Calculated properties

[r2SCAN+rVV10] hexagonal MoReS4 (space group P-6m2), constrained to the MoReSe4 lattice: magnetic moment = 0.09 Bohr magnetons per atom
[HSE06@PBE] In2GaP3 (space group Imm2): calculated energy band gap = 1.54 eV
[PBE] orthorhombic ordered Hf0.5Zr0.5Si (space group Cmmm), constrained to the HfTiSi2 lattice: calculated energy band gap = 0.00 eV
[PBEsol] trigonal Au3Pd2Cu2Al2 (space group P3m1), uniaxial [0001] strain of +0.75%: volume per atom = 14.9 Å³ per atom
[PBE] orthorhombic AgCu5Sb2 (space group Amm2), -1% equibiaxial strain in (001): unit cell dimension a = 4.165 Å, lattice constant b = 5.661 Å, lattice parameter c = 11.00 Å, ρ_calc = 8.568 g/cm3, average nearest-neighbor distance ⟨dNN⟩ = 2.609 Å, shortest Sb–neighbor distance in the first coordination shell = 2.708 Å
[SevenNet-l3i5 (machine-learned potential)] carbon, nanosheet: average in-plane Young's modulus Y2D = 328.9 N/m
[Stillinger-Weber (force field)] Cd3ZnS4 (space group Pm), +0.5% biaxial strain in the (001) plane: volume per atom = 23.6 Å³ per atom
[r2SCAN] rhombohedral GaLuO3 (space group R-3): calculated energy band gap = 4.36 eV